First-principles data

When GaCuMg2 in P21/m, monoclinic is calculated with r2SCAN, the Re εr at 633 nm wavelength is -12 and the imaginary part of the dielectric function at 633 nm is 26.
When Al3Ag7Y2 in P2/m, monoclinic is calculated with r2SCAN, the atomic volume is 19.3 Å^3/atom.
When YAgIn2 in I4/mmm is calculated with r2SCAN, the Ag–In nearest-neighbor distance is 2.92 angstrom, the Y–Ag nearest-neighbor distance is 3.09 angstrom and the Y–In nearest-neighbor distance is 3.20 angstrom.
We ran r2SCAN on GaV6Si in Amm2, orthorhombic and found that its B0 is 174 GPa.
We ran r2SCAN on Au4GaAl in P21/c and found that its magnitude of the Al quadrupole coupling constant is 9.62 MHz and its maximum aluminum nuclear quadrupole resonance (NQR) frequency is 2.63 MHz.
We ran r2SCAN on RuTb2Ge2 in C2/m, monoclinic and found that its B0 is 103 GPa.
We ran r2SCAN on ZnMg2Ca2 in C2/c, monoclinic and found that its interband part of Im ε(ω) at a photon energy of 3 eV is 3.8 and its interband part of Im ε(ω) at a photon energy of 5 eV is 3.4.
We ran r2SCAN+rVV10 on Bi4ZrSc3 in Cmmm, orthorhombic and found that its Sc 3d PDOS at EF (states/eV/Sc atom) is 0.42, its Zr 4d PDOS at EF (states/eV/Zr atom) is 1.07, its Bi 6s PDOS at EF (states/eV/Bi atom) is 0.004 and its Bi 6p PDOS at EF (states/eV/Bi atom) is 0.096.
We ran r2SCAN on Cu3Y3Si in C2/m, monoclinic and found that its interband part of Im ε(ω) at a photon energy of 3 eV is 8.1 and its interband part of Im ε(ω) at a photon energy of 5 eV is 6.8.
We ran r2SCAN on Al11RhCa in C2/m, monoclinic and found that its Al–Al nearest-neighbor distance is 2.59 angstrom, its Rh–Al nearest-neighbor distance is 2.59 angstrom and its Ca–Al nearest-neighbor distance is 3.26 angstrom.
When Sn4Ag3CaBa2 in P-4m2, tetragonal is calculated with r2SCAN, the plasma frequency is 3.25 eV, the Fermi velocity vF (rms) is 4.26 ×10⁵ m/s, the bulk resistivity × electron mean free path is 22.0 ×10⁻¹⁶ Ω m², the minimum plasma frequency is 1.81 eV, the Drude plasma energy (maximum over directions) is 3.77 eV and the ρλ along the most favorable axis is 16.9 ×10⁻¹⁶ Ω m².
We ran r2SCAN on FeGe2 in Fm-3m, cubic and found that its Fe 3d PDOS at EF (states/eV/Fe atom) is 1.00, its Ge 4s PDOS at EF (states/eV/Ge atom) is 0.045 and its Ge 4p PDOS at EF (states/eV/Ge atom) is 0.19.